{"compound": "Au2NiSn", "space_group": "Fm-3m, No. 225", "method": "DFT (PBEsol)", "density [g/cm³]": 14.38, "average nearest-neighbour interatomic distance [angstrom]": 2.777, "unit-cell parameter a [angstrom]": 6.414, "avg. NN distance at the Au site (8 neighbors) [angstrom]": 2.777}